Within r²SCAN, a (11-20)-oriented B2S surface (P-3m1) is found to have a work function of 4.8 eV.
Within r²SCAN, a (013)-oriented NbMnSi surface (Pnma) is found to have a work function of 4.3 eV.
Within PBEsol, a (100)-oriented CoPd6AuSe4S4 surface (P-4) is found to have a work function of 5.1 eV.
Within r²SCAN, a (001)-oriented La2ZnO2 surface (I4/mmm) is found to have a work function of 3.3 eV.
The (010) surface of CrGa (Pnma) was studied in r²SCAN, where its work function equals 4.4 eV.
Within r²SCAN, the (11-20) surface of TaNb8Ge (R-3m) is found to have a work function of 4.4 eV.
Within r²SCAN, a (001)-oriented BiZr2O2 surface (I4/mmm) is found to have a work function of 5.1 eV.
Within r²SCAN, the (111) surface of Cr2Mn2Ir3Pt (P-4m2) is found to have a work function of 4.5 eV.
a (100)-oriented SmGdCrNiSi4 surface (Pmmn) was studied in r²SCAN, where its work function equals 4.2 eV.
Within r²SCAN, the (103) surface of PtAuZnGa3 (P4/nmm) is found to have a work function of 4.2 eV.
a (110)-oriented B2 iron monosilicide surface (spin-restricted) was studied in r²SCAN, where its work function equals 5.0 eV.
a (111)-oriented NiPt surface (I41/amd) was studied in r²SCAN, where its work function equals 4.9 eV.
a (100)-oriented Ni13Pt2 surface (P-1) was studied in r²SCAN, where its work function equals 4.5 eV.
Within r²SCAN, a (10-1)-oriented Co7Ge3 surface (C2/m) is found to have a work function of 4.4 eV.
The (10-11) facet of Nb2O3 (niobium(III) oxide) (R-3c) was studied in r²SCAN, where its work function equals 3.3 eV.
Within r²SCAN, a (013)-oriented Sn4Ge surface (Imma) is found to have a work function of 4.5 eV.
a (010)-oriented Ca2MnRuO6 surface (P21/c) was studied in r²SCAN, where its work function equals 4.9 eV.
a (111)-oriented MnRu3 surface (Pm-3m) was studied in r²SCAN, where its work function equals 4.8 eV.
Within r²SCAN, the (110) surface of Sc2Pd3PtGa2 (Pmc21) is found to have a work function of 4.0 eV.
Within r²SCAN, a (110)-oriented ScNiSi2 surface (Cmcm) (spin-restricted) is found to have a work function of 3.7 eV.
a (103)-oriented TlZr2O2 surface (I4/mmm) was studied in r²SCAN, where its work function equals 3.8 eV.
Within r²SCAN, a (010)-oriented Pd2Te surface (Pnma) is found to have a work function of 4.7 eV.
Within r²SCAN, the (100) surface of CoNi6Ga (P4/mmm) is found to have a work function of 4.6 eV.
a (103)-oriented YCoRu surface (Imma) was studied in r²SCAN, where its work function equals 3.5 eV.